Gd2HfN3 (P-3m1); r²SCAN; ε″ (interband, 3 eV) 4.1; ε″ (interband, 5 eV) 5.0
La2PdSi3 (Imm2); r²SCAN; ε″ (interband, 3 eV) 13; ε″ (interband, 5 eV) 9.6
TiPd15Sn4 (P4/mmm); r²SCAN; ε″ (interband, 3 eV) 14; ε″ (interband, 5 eV) 5.7
SrAg2 (P6/mmm); r²SCAN; ε″ (interband, 0.5 eV) 43; ε″ (interband, 0.75 eV) 14; ε″ (interband, 1 eV) 6.5; ε″ (interband, 1.25 eV) 12; ε″ (interband, 1.5 eV) 19; ε″ (interband, 2 eV) 13
YRhZn11 (C2/m); r²SCAN; ε″ (interband, 0.5 eV) 140; ε″ (interband, 0.75 eV) 69; ε″ (interband, 1 eV) 45; ε″ (interband, 1.25 eV) 35; ε″ (interband, 1.5 eV) 28; ε″ (interband, 2 eV) 17
Sc2ZrZn5 (I4/mmm); r²SCAN; ε″ (interband, 3 eV) 16; ε″ (interband, 5 eV) 9.0
VCrRuAl (F-43m); r²SCAN; ε″ (interband, 0.5 eV) 41; ε″ (interband, 0.75 eV) 16; ε″ (interband, 1 eV) 12; ε″ (interband, 1.25 eV) 16; ε″ (interband, 1.5 eV) 25; ε″ (interband, 2 eV) 21
CaPd2Si3 (C2/m); r²SCAN; ε″ (interband, 3 eV) 11; ε″ (interband, 5 eV) 7.1
SrPdSn (Pnma); r²SCAN; ε″ (interband, 0.5 eV) 45; ε″ (interband, 0.75 eV) 45; ε″ (interband, 1 eV) 34; ε″ (interband, 1.25 eV) 26; ε″ (interband, 1.5 eV) 15; ε″ (interband, 2 eV) 11
Sr2NiIrIn4 (Amm2); r²SCAN; ε″ (interband, 3 eV) 12; ε″ (interband, 5 eV) 5.5
Pt6InGa (P4/mmm); r²SCAN; ε″ (interband, 3 eV) 15; ε″ (interband, 5 eV) 7.8
Pt9SnSb2 (P2/m); r²SCAN; ε″ (interband, 3 eV) 20; ε″ (interband, 5 eV) 8.8
Pd2NiSi (Cmcm); r²SCAN; ε″ (interband, 3 eV) 10; ε″ (interband, 5 eV) 6.6
Y2NiAu (P2_1/m); r²SCAN; ε″ (interband, 0.5 eV) 51; ε″ (interband, 0.75 eV) 56; ε″ (interband, 1 eV) 33; ε″ (interband, 1.25 eV) 26; ε″ (interband, 1.5 eV) 19; ε″ (interband, 2 eV) 17
ThMgSi2 (I4_1/amd); r²SCAN; ε″ (interband, 0.5 eV) 106; ε″ (interband, 0.75 eV) 58; ε″ (interband, 1 eV) 42; ε″ (interband, 1.25 eV) 30; ε″ (interband, 1.5 eV) 24; ε″ (interband, 2 eV) 21
RuRh2Pd2 (P-3m1); r²SCAN; ε″ (interband, 0.5 eV) 193; ε″ (interband, 0.75 eV) 124; ε″ (interband, 1 eV) 96; ε″ (interband, 1.25 eV) 70; ε″ (interband, 1.5 eV) 46; ε″ (interband, 2 eV) 27